{"formula": "Sc2HfN", "sg": "Immm", "xc": "GGA-PBEsol", "remark": "without LO-TO splitting", "highest optical phonon frequency at Γ [cm^-1]": 513}
{"formula": "K₄CdAs₂", "sg": "R-3m, No. 166", "case": "at the lattice parameters of K₄CdP₂", "xc": "DFT-LDA", "calculated bandgap [eV]": 0.61}
{"formula": "Ru₂Ni", "sg": "I4/mmm, No. 139", "case": "at the lattice parameters of Ru₂Pt", "xc": "r²SCAN-L", "DOS within ~0.2 eV of E_F [states/eV per atom]": 1.318, "mean Fermi velocity ⟨v_F⟩ [10⁵ m/s]": 3.571}
{"formula": "ordered MgTe₀.₂₅Se₀.₇₅", "sg": "Pm-3m, No. 221", "xc": "GGA-PBEsol", "average lattice thermal conductivity at 300 K [W m⁻¹ K⁻¹]": 4.885, "direction-averaged lattice contribution to the thermal conductivity at 300 K with every element isotopically pure [W m⁻¹ K⁻¹]": 4.930}
{"formula": "VRuPt₂", "sg": "P4/mmm, No. 123", "xc": "r²SCAN", "remark": "doubtful", "average volume per atom [Å³ per atom]": 14.2}
{"formula": "BaSrPb₂O₆", "sg": "Imm2, No. 44", "xc": "TPSS", "remark": "doubtful", "harmonic average of the effective mass of holes over crystal directions [m₀]": 0.859}
{"formula": "Zr₂AuAg", "sg": "Cmmm, No. 65", "case": "at the lattice parameters of Zr₂AuZn", "xc": "GGA-PBEsol", "remark": "without LO-TO splitting", "highest optical phonon frequency at Γ [cm^-1]": 230}
{"formula": "Li₂IrSb", "sg": "F-43m, No. 216", "xc": "SCAN", "DOS within ~0.2 eV of E_F [states/eV per atom]": 0.423, "mean Fermi velocity ⟨v_F⟩ [10⁵ m/s]": 7.290}